Calculated properties

compound  symmetry  theory  DMC correction to the cohesive energy [eV per atom]
KScTe2  R-3m  diffusion Monte Carlo on cohesion (with LDA's fixed nodes, against r2SCAN+rVV10)  -0.01
Mg3B2I12  P-3  diffusion Monte Carlo on cohesion (with LDA's fixed nodes, against r2SCAN)  0.08
AlSbO4 (aluminium antimonate)  P-421m  diffusion Monte Carlo on cohesion (with LDA's fixed nodes, against r2SCAN+rVV10)  -0.03